Calculations on the recoil ejection of Mg from the surface of bare MgO(100) modified by 2:1 F-for-O replacement (11.4/nm²) (one trajectory with 15.9 eV imparted along the outward normal to Mg lying 0.45 Å below the uppermost atom and held to the surface by 5 Mg-F bonds, 1.41 nm² surface cell at 0 K) with r2SCAN molecular dynamics yield an E_⊥(Mg) at t = 44.31 fs of 3.24 eV, an E_⊥(Mg) at t = 53.59 fs of 2.55 eV, an E_⊥(Mg) at t = 66.15 fs of 2.01 eV, an E_⊥(Mg) at t = 80.01 fs of 1.67 eV and an E_⊥(Mg) at t = 92.56 fs of 1.42 eV.